Computed values

With one-shot HSE06 on r2SCAN+rVV10 orbitals and geometries, we obtain for an antipolar Pbca HfO2 (001) slab in vacuum (6 cation layers) (Miller indices based on a 10.0 × 5.2 × 5.0 Å unit cell, unpassivated, 2 Gd_Hf + 1 V_O per 52 Å² cell, Gd in the first subsurface cation layer) (remark: the same calculation in r2SCAN+rVV10 missed its lab check; includes a move of the O vacancy to the surface; includes a rearrangement of a face with the dopants in the middle) a segregation energy from the film's middle (negative if favorable) of -0.402 eV per Gd. With PBEsol on r2SCAN+rVV10 geometries, we obtain for a freestanding (001)-oriented ZrO2 thin film 6 cation layers thick, cut from the ferroelectric orthorhombic Pca2_1 phase (polar axis along c, 1×2 supercell (53 Å²) with 2 OH⁻ adsorbed on the positive surface and 2 H⁺ on the negative surface, 2 Gd substituting for Zr and 1 oxygen vacancy, dopants in the outermost cation layer of the positive polar surface) (remark: the same calculation in r2SCAN+rVV10 missed its lab check; includes a lasting rearrangement of the host; the doped film is only metastable with the dopants in the middle; includes a rearrangement of a face with the dopants in the middle) a segregation energy from the film's middle (negative if favorable) of -0.150 eV per Gd.